KNpSnCl₆ (P3̄1c) by r2SCAN+U => average net Bader charge per K atom 0.89 e, average net Bader charge per Np atom 2.11 e, average net Bader charge per Sn atom 1.37 e, average net Bader charge per Cl atom -0.73 e
TaMn₂Fe₅ (I4/mmm) by r2SCAN => average net Bader charge per Ta atom 0.86 e, average net Bader charge per Mn atom 0.17 e, average net Bader charge per Fe atom -0.24 e
ScRu₂In (Fm3̄m) by r2SCAN => average net Bader charge per Sc atom 1.53 e, average net Bader charge per Ru atom -0.94 e, average net Bader charge per In atom 0.35 e
ScSe₂S (Cmcm) by r2SCAN+rVV10 => average net Bader charge per Sc atom 1.82 e, average net Bader charge per Se atom -0.28 e, average net Bader charge per S atom -1.27 e
HfTi2Ni3PdAs4 (Pm) by r2SCAN => average net Bader charge per Hf atom 1.65 e, average net Bader charge per Ti atom 1.45 e, average net Bader charge per Ni atom -0.15 e, average net Bader charge per Pd atom -0.62 e, average net Bader charge per As atom -0.87 e
Y₂Sc (R3m) by r2SCAN => average net Bader charge per Y atom 0.15 e
C₁₈H₁₆FN (P1̄) by r2SCAN+rVV10 => average net Bader charge per C atom 0.05 e, average net Bader charge per H atom 0.06 e, average net Bader charge per N atom -1.21 e, average net Bader charge per F atom -0.70 e
YPaV₂O₈ (I4̄m2) by r2SCAN => average net Bader charge per Y atom 2.31 e, average net Bader charge per Pa atom 2.99 e, average net Bader charge per V atom 2.09 e, average net Bader charge per O atom -1.19 e
MnAu14Zn (Amm2) by r2SCAN => average net Bader charge per Mn atom 1.04 e, average net Bader charge per Au atom -0.12 e, average net Bader charge per Zn atom 0.60 e
Rb2HfTeO6 (Fm-3m) by r2SCAN => average net Bader charge per Rb atom 0.83 e, average net Bader charge per Hf atom 2.74 e, average net Bader charge per Te atom 3.45 e, average net Bader charge per O atom -1.31 e
CaFe2O4 (Fd-3m) by r2SCAN+U => average net Bader charge per Ca atom 1.56 e, average net Bader charge per Fe atom 1.91 e, average net Bader charge per O atom -1.35 e
Y₂RhZn (P4/mmm) by r2SCAN => average net Bader charge per Y atom 1.56 e, average net Bader charge per Rh atom -1.86 e, average net Bader charge per Zn atom -1.25 e
Bi₂ZnVO₆ (Cm) by r2SCAN+U => average net Bader charge per Bi atom 1.93 e, average net Bader charge per Zn atom 1.35 e, average net Bader charge per V atom 2.13 e, average net Bader charge per O atom -1.22 e
Al₃AsSe₃ (Cm) by r2SCAN+rVV10 => average net Bader charge per Al atom 2.17 e, average net Bader charge per As atom -2.08 e, average net Bader charge per Se atom -1.48 e
C₄HBr₂NO₂ (P2₁/c) by r2SCAN+rVV10 => average net Bader charge per C atom 0.75 e, average net Bader charge per H atom 0.54 e, average net Bader charge per O atom -1.21 e, average net Bader charge per N atom -1.33 e, average net Bader charge per Br atom 0.09 e
C₄H₈Cl₄O₂Re (C2/c) by r2SCAN+rVV10 => average net Bader charge per Re atom 2.38 e, average net Bader charge per H atom 0.05 e, average net Bader charge per C atom 0.20 e, average net Bader charge per O atom -0.89 e, average net Bader charge per Cl atom -0.45 e
CaPb2Sn3Se6 (C2/m) by r2SCAN+rVV10 => average net Bader charge per Ca atom 1.49 e, average net Bader charge per Pb atom 0.91 e, average net Bader charge per Sn atom 0.96 e, average net Bader charge per Se atom -1.03 e
Ba₃MnSb₂O₉ (P3̄m1) by r2SCAN+U => average net Bader charge per Ba atom 1.59 e, average net Bader charge per Mn atom 1.60 e, average net Bader charge per Sb atom 2.99 e, average net Bader charge per O atom -1.37 e
SrIn₆Ga₂ (P4/mmm) by r2SCAN => average net Bader charge per Sr atom 1.38 e, average net Bader charge per In atom -0.04 e, average net Bader charge per Ga atom -0.58 e
Ba₂NF (Fd3̄m) by r2SCAN => average net Bader charge per Ba atom 1.38 e, average net Bader charge per N atom -1.86 e, average net Bader charge per F atom -0.90 e
Ba₃CaAl₈ (R3m) by r2SCAN => average net Bader charge per Ba atom 0.96 e, average net Bader charge per Ca atom 1.31 e, average net Bader charge per Al atom -0.52 e
K₄U₃TiS₈ (R3̄m) by r2SCAN+rVV10 => average net Bader charge per K atom 0.80 e, average net Bader charge per U atom 1.95 e, average net Bader charge per Ti atom 1.55 e, average net Bader charge per S atom -1.32 e
La₂Ni₂Ga₃Sn (Cmmm) by r2SCAN => average net Bader charge per La atom 1.49 e, average net Bader charge per Ni atom -0.62 e, average net Bader charge per Ga atom -0.50 e, average net Bader charge per Sn atom -0.23 e
Y₂Ge₂O₇ (C2/m) by r2SCAN => average net Bader charge per Y atom 2.30 e, average net Bader charge per Ge atom 2.52 e, average net Bader charge per O atom -1.38 e